Computed values

When a zinc substitutional on aluminum adjacent to a zirconium substitutional on aluminum (ZnAl–ZrAl) in 2H-AlN (charge +1, spin 1/2, about Cs symmetry, nucleus: Al with 4 N at 1.87 to 1.90 Å, 1.9 Å from the atom with the most spin, mean of 2 alike) is calculated with PBEsol on HSE06 geometries (remark: the isotropic part lacks core polarization), the ²⁷Al isotropic hyperfine coupling constant is -15.4 MHz and the b(²⁷Al) = (A∥ − A_iso)/2 is 0.54 MHz.
We ran PBEsol on HSE06 geometries on a nitrogen substitutional on oxygen adjacent to an aluminum vacancy (NO–VAl) in theta-Al2O3 (space group C2/m, #12) (charge 0, spin 1, on the Al site with 4 O at a mean 1.77 Å and the O site with 3 Al at a mean 1.83 Å, about Cs symmetry, nucleus: Al with 4 O at 1.76 to 1.84 Å and 1 N at 2.30 Å, 2.3 Å from the atom with the most spin, mean of 2 alike) (remark: the isotropic part lacks core polarization) and found that its ²⁷Al isotropic hyperfine coupling constant is -0.96 MHz and its b(²⁷Al) = (A∥ − A_iso)/2 is 1.87 MHz.
We ran DD-PBE0 on HSE06 geometries on Al on Si's site next to Al on Si's site in Si2N2O (space group Cmc21) (charge +1, spin 3/2, about C1 symmetry, nucleus: Al with 1 O at 1.67 Å and 3 N at 1.79 to 1.89 Å, part of the defect, 1.88 Å from the atom with the most spin) (remark: the isotropic part lacks core polarization) and found that its ²⁷Al isotropic hyperfine coupling constant is -16.4 MHz and its b(²⁷Al) = (A∥ − A_iso)/2 is 0.36 MHz.